Calculated properties

1. Zr$_{6}$CuAl$_{2}$ [P$\bar{6}$2m]: r²SCAN E$_{f}$ -0.28 eV atom⁻¹
2. RaUO$_{4}$ [Pbcm]: r²SCAN E$_{f}$ -3.39 eV atom⁻¹
3. Ca$_{6}$Co$_{3}$FeO$_{12}$ [C2]: r2SCAN+U E$_{f}$ -2.44 eV atom⁻¹
4. Pd$_{4}$PtInGe [P4/mmm]: r²SCAN E$_{f}$ -0.50 eV atom⁻¹
5. Rb$_{3}$PbSn$_{2}$Cl$_{9}$ [P$\bar{3}$m1]: r2SCAN+rVV10 E$_{f}$ -1.66 eV atom⁻¹
6. Pd$_{4}$Zn [R$\bar{3}$m]: r²SCAN E$_{f}$ -0.21 eV atom⁻¹
7. Rb2MgZnF6 [Fm-3m]: r²SCAN E$_{f}$ -3.18 eV atom⁻¹
8. Rh2ZrTe3 [P21/m]: r2SCAN+rVV10 E$_{f}$ -0.61 eV atom⁻¹
9. C$_{14}$H$_{20}$O$_{3}$ [P$\bar{1}$]: r2SCAN+rVV10 E$_{f}$ -0.21 eV atom⁻¹
10. La3Ir [Cmcm]: r²SCAN E$_{f}$ -0.48 eV atom⁻¹
11. C$_{8}$H$_{8}$I$_{2}$NO$_{2}$Rh [P$\bar{1}$]: r2SCAN+rVV10 E$_{f}$ -0.23 eV atom⁻¹
12. Pb3(B3O7)(NO3) [Pnma]: r²SCAN E$_{f}$ -1.74 eV atom⁻¹
13. sodium barium orthovanadate [Cmcm]: r²SCAN E$_{f}$ -2.76 eV atom⁻¹
14. SrCd$_{2}$Ga$_{2}$ [I4/mmm]: r²SCAN E$_{f}$ -0.41 eV atom⁻¹
15. Ca5Mg [Cmmm]: r²SCAN E$_{f}$ 0.00 eV atom⁻¹
16. Y$_{3}$Ag$_{3}$ZrTe$_{8}$ [R$\bar{3}$m]: r2SCAN+rVV10 E$_{f}$ -1.01 eV atom⁻¹